We ran r2SCAN+rVV10 on a wurtzite-phase Al0.67Sc0.33N (0001) layer between two grounded Ti-terminated TiN (111) contacts (8 cation planes thick, ordered alloy with zigzag chains of the rarer cation, rock-salt TiN strained to fit the film, abrupt single-domain model, with 1 N added for each outermost cation at its top interface, polarized toward the top interface) (remark: not checked against measurements) and found that its mean out-of-plane polar cation–anion displacement δz in the bulk crystal is 0.50 Å.